First-principles data

Formula, System, Functional, Bond length from Zn to F [Å]
aqueous [ZnF4]²⁻, "tetrahedral, singlet", B3LYP-D4/C-PCM with no outer waters, 1.938